| compound | symmetry | case | theory | remark | substitutional energy [eV] |
|---|---|---|---|---|---|
| trigonal Ga₄Al₂N₅P | P3m1, no. 156 | Zn-on-Al substitution (next to 4 N), sublattice concentration 1/8 | PET-MAD-S 1.6 (machine-learned potential) | - | 2.89 |
| tetragonal HfZrSi₂O₈ | I4̄m2, no. 119 | In-on-Si substitution (site 2 of 2), sublattice concentration 1/8 | LDA | doubtful: it includes the strain energy of another functional's geometry | 8.46 |